rhombohedral Al<sub>5</sub>PAs<sub>2</sub>Sb<sub>2</sub> (R3m), in the Ga<sub>5</sub>PAs<sub>2</sub>Sb<sub>2</sub> lattice; GGA-PBEsol; hole mass (harmonic mean over directions): 0.235 m_e
monoclinic AgS (C2/c); DFT-LDA; calculated band gap: 0.00 eV